Calculated properties

Formula; Symmetry; Functional; Mean atomic volume [Å³ per atom]
IrLu5LaS2; Amm2; r2SCAN+SOC; 23.1